Computed values

* cesium platinum antimonide Cs5PtSb2 [R-3m]: r2SCAN+rVV10 electronic density of states N(EF) with SO coupling 0.27 per eV per atom
* NbI4 [Cmc21]: HSE06 calculated energy gap 1.0 eV
* tin fluoride Sn7F16 [C2/c]: r2SCAN+rVV10 elastic modulus c11 34.0 GPa, elastic modulus c12 7.4 GPa, elastic modulus c13 25.7 GPa, elastic modulus c22 40.3 GPa, elastic modulus c23 12.6 GPa, elastic modulus c33 50.1 GPa
* NiCu4Au5 intermetallic [P4/mmm]: r²SCAN Ni 3d orbital occupancy per atom 9.0, occupied Ni 3d band center relative to the Fermi level -1.02 eV, Cu 3d orbital occupancy per atom 9.8, occupied Cu 3d band center relative to the Fermi level -2.51 eV, Au 5d orbital occupancy per atom 9.7, occupied Au 5d band center relative to the Fermi level -4.80 eV
* IrAu3Zn4 intermetallic [P4/mmm]: r²SCAN plasma frequency ωp 6.61 eV, rms Fermi velocity ⟨v_F²⟩^(1/2) 10.2 ×10⁵ m/s, ρ·λ 12.3 ×10⁻¹⁶ Ω m², plasma frequency along the direction where it is lowest 5.60 eV, maximum Drude plasma frequency 7.06 eV, resistivity–mean free path product along the best axis 10.7 ×10⁻¹⁶ Ω m²
* yttrium platinum silicide Y2Pt6Si [R-3m]: r²SCAN shortest Pt–Si bond length 2.39 Å, shortest Y–Pt bond length 2.93 Å
* NaInPu2Cl8 [P2/m]: r2SCAN+rVV10 energy above the hull (EAH) 90 meV/atom, cohesive energy Ec 3.92 eV atom⁻¹, crystal density 4.19 g/cm³, formation enthalpy with spin-orbit coupling -2.094 eV atom⁻¹
* scandium titanium germanide ScTiGe [I4/mmm]: r²SCAN average net Bader charge per Sc atom 1.49 e, average net Bader charge per Ti atom 0.69 e, average net Bader charge per Ge atom -2.18 e